Simulation summary

RPBE-D3//r2SCAN+rVV10 run on F2 adsorbed on dried amorphous SiO2, with strained, exposed Si and 1.4 free OH per nm², coverage 0.69 per nm², intact (remark: the same calculation in r2SCAN+rVV10 missed its lab check; one small patch, and a learned potential made the glass; the surface is metastable, as it has a lower form; at best metastable, as a reacted form is lower in r2SCAN+rVV10) finished: adsorption energy (negative if bound) = -0.09 eV